Simulation summary

* CuBaSb (11$\bar{2}$0) (space group #194), 4.5 Å thin film: PBEsol ionization potential (IP) 3.39 eV
* Ru$_6$TaTi (space group #123), neutral Ru-on-Ta antisite, calculated in a cell of 32 atoms: HSE06 density of states within about 0.4 eV of the Fermi energy 0.827 states/eV per atom
* GaZnMgY$_3$ (space group #8): r²SCAN+SOC V/N 23.9 Å³ per atom
* Ga$_2$In$_2$PAs$_3$ (space group #38), substitutional Pb on the In site, sublattice concentration 1/8: HSE06 (remark: doubtful) substitution energy E$_{sub}$ 1.73 eV
* Bi$_2$BaLi$_4$ (space group #166): PBEsol K$_0$ 28 GPa
* CdClI (space group #11), 2D form, layer number N = 1: PBEsol+D3 electron affinity 3.63 eV
* ZnIrMg$_6$ (space group #139), substitutional Pt on the Ir site, 20% Pt substitution: LDA density of states within about 0.4 eV of the Fermi energy 0.310 states/eV per atom
* CuFrO (100) (space group #63), 15.2 Å thin film: HSE06 electron affinity 1.40 eV
* In$_3$AsSb$_2$ (space group #8): HSE06 density of states within about 0.4 eV of the Fermi energy 0.293 states/eV per atom
* RhNb (110) (space group #51), 3.7 Å thin film: PBEsol density of states within about 0.2 eV of the Fermi energy 0.849 states/eV per atom
* CuZrLa (001) (space group #63), 9.9 Å thin film: HSE06 work function φ 3.36 eV
* AlWTi$_2$ (110) (space group #123), 9.1 Å thin film: HSE06 work function φ 4.72 eV
* CaPS3 (space group P21/c), Te substituting for S (site 3 of 3), 1 in 24: HSE06 a-axis lattice constant 6.619 Å, lattice parameter b 7.384 Å, cell parameter along the c axis 11.20 Å, ⟨d$_{NN}$⟩ at the dopant site 2.399 Å, lattice volume change on a per-atom basis 1.859 %
* Hf$_2$Si (space group #140), substitutional Mg on the Si site, sublattice concentration 1/8: r²SCAN+D3(BJ)-ATM substitution energy E$_{sub}$ 3.72 eV
* Zn$_5$CdMg$_2$O$_8$ (space group #156): r2SCAN a-axis lattice constant 3.277 Å, cell parameter along the c axis 21.18 Å
* Fe6BGe2 (space group P-62m), neutral Ge vacancy, 27-atom cell: HSE06 density of states within about 0.4 eV of the Fermi energy 0.315 states/eV per atom, electron spin polarization in an energy window around E$_F$ -51.83 %, net magnetic moment of the simulation cell (spin only) 46.03 μ_B, largest single-site spin moment (m$_{max}$) 2.956 μ_B